Calculated properties

Formula	Symmetry	System	Method	Remark	Result
Rb2ScAgF6	I4/mmm	Br substituting for F, 1 in 18	SevenNet-l3i5 (machine-learned potential)	-	substitutional energy 2.83 eV
K4Ag2SbBi	Amm2	neutral Bi-on-Sb antisite, 32-atom cell, from the pure elements	PET-OMat-S (machine-learned potential)	-	ΔE_f 0.31 eV
Ta2NiS4	P-3m1	-	DFT (LDA)	doubtful	mean atomic volume 15.6 A^3/atom
Sr2NbSbO7	Cm	-	PBEsol0	doubtful: it includes the strain energy of another functional's geometry	ΔE_mix vs. Cmc21 Sr2Nb2O7 and Cmc21 Sr2Sb2O7 -12.85 meV per atom
As3Se4	R-3m	two-dimensional structure, 1 layer	rev-vdW-DF2	doubtful: it includes the strain energy of another functional's geometry	formation energy 0.00 eV/atom
Y6As5S	C2/m	substitutional lanthanum impurity at the yttrium site (site 2 of 2), 1 in 18	hybrid DFT (HSE06)	doubtful: it includes the strain energy of another functional's geometry	substitutional energy 0.15 eV
yttrium silicide Y3Si2	P4/mbm	neutral yttrium vacancy (6-fold site), 30-atom cell, Y-rich	DFT (r2SCAN)	-	ΔE_f 2.83 eV
Au-Ag compound AuAg8	I4/mmm	(110) slab, 12.2 Å film	DFT (LDA)	-	work function Φ 4.69 eV